Simulation summary

LDA run on C₄NbTa₂Ti (P2/m, no. 10), Hf-on-Ta substitution (site 2 of 2), x_Hf = 25% finished: electronic DOS in a window of about ±0.4 eV centered on the Fermi energy = 0.322 states/eV per atom
MS2 run on Al₄Ir₂MoRu₂ (P3m1, no. 156), neutral Ru on the Ir site (next to 7 Al and 1 Ru), 36 atoms per supercell finished: electronic DOS in a window of about ±0.4 eV centered on the Fermi energy = 0.726 states/eV per atom
PBE run on WN (P3m1), neutral H interstitial, 36-atom cell finished: electronic DOS in a window of about ±0.4 eV centered on the Fermi energy = 0.611 states/eV per atom
LDA run on Hf₂NbS₂Te₄ (P3m1, no. 156) finished: electronic DOS in a window of about ±0.4 eV centered on the Fermi energy = 0.457 states/eV per atom
r2SCAN run on Hf2TiCN2 (Imm2) finished: electronic DOS in a window of about ±0.4 eV centered on the Fermi energy = 0.296 states/eV per atom
r2SCAN run on Hf₄N₃ (R3m, no. 160), neutral N-site vacancy (site 1 of 3), 28 atoms per supercell finished: electronic DOS in a window of about ±0.4 eV centered on the Fermi energy = 0.414 states/eV per atom
LDA run on Co4NiSi10 (C2/m), neutral Ni interstitial, 45-atom cell finished: electronic DOS in a window of about ±0.4 eV centered on the Fermi energy = 0.232 states/eV per atom
r2SCAN run on Ga₂Ge₂ScZr (Amm2, no. 38) finished: electronic DOS in a window of about ±0.4 eV centered on the Fermi energy = 0.404 states/eV per atom
optB88-vdW run on B2 NiAl (Pm-3m), neutral N interstitial, 32-atom cell finished: electronic DOS in a window of about ±0.4 eV centered on the Fermi energy = 0.389 states/eV per atom
r2SCAN+D3(BJ) run on HfSe₈Ta₂Zr (P2/m, no. 10), As-on-Se substitution (next to 2 Hf and 1 Ta), x_As = 6.25% finished: electronic DOS in a window of about ±0.4 eV centered on the Fermi energy = 0.350 states/eV per atom
r2SCAN run on Ge₅S₇Se₃ (P3m1, no. 156), Cl-on-S substitution (site 6 of 7), x_Cl = 14.3% finished: electronic DOS in a window of about ±0.4 eV centered on the Fermi energy = 0.205 states/eV per atom
TPSS run on CoCuAl4 (P4/mmm) finished: electronic DOS in a window of about ±0.4 eV centered on the Fermi energy = 0.451 states/eV per atom
r2SCAN+rVV10 run on NbS₄Sn (P2/m, no. 10), neutral Sn-site vacancy, 24 atoms per supercell finished: electronic DOS in a window of about ±0.4 eV centered on the Fermi energy = 0.109 states/eV per atom
PBE+D3(BJ) run on KHgSb (P-6m2) finished: electronic DOS in a window of about ±0.4 eV centered on the Fermi energy = 0.077 states/eV per atom
GFN1-xTB (tight binding) run on NbW2MoS8 (P3m1), neutral S vacancy (site 7 of 8), 36-atom cell finished: electronic DOS in a window of about ±0.4 eV centered on the Fermi energy = 0.276 states/eV per atom
LDA run on C₃Ta₂Ti (P-3m1, no. 164), B-on-C substitution (next to 3 Ta and 3 Ti), 1/12 substitution finished: electronic DOS in a window of about ±0.4 eV centered on the Fermi energy = 0.306 states/eV per atom
PBEsol run on AlC₄SiTa₆ (P-6m2, no. 187), neutral Ta-site vacancy (site 2 of 3), 48 atoms per supercell finished: electronic DOS in a window of about ±0.4 eV centered on the Fermi energy = 0.329 states/eV per atom
r2SCAN run on FeNi₆Pt (Fm-3m, no. 225), neutral Ni on the Pt site, 32 atoms per supercell finished: electronic DOS in a window of about ±0.4 eV centered on the Fermi energy = 0.846 states/eV per atom, spin polarisation of the electronic states near the Fermi level = -63.94 %, total magnetic moment per cell = 31.94 Bohr magnetons, largest atomic spin magnetic moment = 3.288 Bohr magnetons
PBEsol run on GeNbSi₃Ti₃ (Pm, no. 6), neutral interstitial H, 32 atoms per supercell finished: electronic DOS in a window of about ±0.4 eV centered on the Fermi energy = 0.551 states/eV per atom
PBE run on La2NP (R-3m), C substituting for N, under +1% of biaxial strain in the (0001) plane ({111} on the underlying cubic axes), 1 in 7 (remark: doubtful) finished: electronic DOS in a window of about ±0.4 eV centered on the Fermi energy = 0.274 states/eV per atom
PBE+D3(BJ) run on NbSeTe (P-6m2, no. 187), neutral Nb-site vacancy (next to 6 Te), 24 atoms per supercell finished: electronic DOS in a window of about ±0.4 eV centered on the Fermi energy = 0.621 states/eV per atom
r2SCAN+D3(BJ) run on Mo₂NbS₈W (P-6m2, no. 187) finished: electronic DOS in a window of about ±0.4 eV centered on the Fermi energy = 0.185 states/eV per atom
PBEsol run on CoFe₆Mn (Amm2, no. 38), neutral Mn-site vacancy, 32 atoms per supercell finished: electronic DOS in a window of about ±0.4 eV centered on the Fermi energy = 1.068 states/eV per atom, spin polarisation of the electronic states near the Fermi level = 22.75 %, total magnetic moment per cell = 63.4 Bohr magnetons, largest atomic spin magnetic moment = 2.338 Bohr magnetons
LDA run on NaSn5 (P-421m), W substituting for Na, 1 in 4 finished: electronic DOS in a window of about ±0.4 eV centered on the Fermi energy = 0.400 states/eV per atom